According to a search for surface states (r2SCAN), trigonal AlGeTe3 (space group No. 162) has a computed reach of empty surface states into the gap of 0.00 eV, a computed reach of filled surface states into the gap of 0.00 eV and a computed part of the gap that surface states fill of 0.00 eV.

According to DFT-HSE06, orthorhombic Y3CoO6 (space group No. 36) has a volume of 13 Å³/atom.

According to DFT-r2SCAN, hexagonal Nb2SnB (space group No. 194) has an energy of formation of -0.5 eV/atom.

According to DFT-PBEsol, rhombohedral Ti2AsTe2 (space group No. 166) has a volume of 22 Å³/atom.

At the DFT-r2SCAN level, the (100) surface of Hf6Ni7Al16 (space group Fm-3m) (no spin) shows a surface energy of 2.1 J/m2.

At the DFT-r2SCAN level, the (010) surface plane of triclinic Ca16NiSi7O32 (space group No. 1) shows a surface energy of 1.0 J/m2.

At the r2SCAN+rVV10 level, RbAu3Se2 (space group P-3m1) shows a density of 8.30 g/cm³ and a cohesive energy of 3.38 eV/atom.

At the DFT-r2SCAN level, orthorhombic YPdGa (space group No. 62) shows a volume of 20 Å³/atom.

According to r2SCAN+rVV10, for its lowest face, monoclinic CuNbTe2 (space group No. 11) has a surface energy of 0.40 J/m² and a work function of 4.62 eV.

According to DFT-r2SCAN, Mn5Fe (space group Cmmm) has an energy of the cheapest swap of two unlike atoms of 0.30 eV.

At the DFT-HSE06 level, Ca2AlVO5 (space group Ima2) shows a computed least direct gap of 2.82 eV.

At the DFT-HSE06 level, cubic ordered GaAs0.875P0.125 (space group No. 216) shows a volume of 23 Å³/atom.

According to DFT-r2SCAN, hexagonal Rb3Mo15Se17 (space group No. 176) has a density of 5.95 g/cm³, an energy above competing phases of 7 meV/atom, a cohesive energy of 4.47 eV/atom and a states at Fermi level of 0.29 per eV per atom.

According to DFT-r2SCAN, Na2Mg2O3 (space group P21/c) has an electronic permittivity by r2SCAN of 2.74.

At the DFT-HSE06 level, Sr4Ti3O10 (space group I4/mmm) shows a volume of 13 Å³/atom.

At the DFT-r2SCAN level, PtGa15Sn8O32 (space group P1) shows a shear modulus of 28 GPa and a Young's modulus of 73 GPa.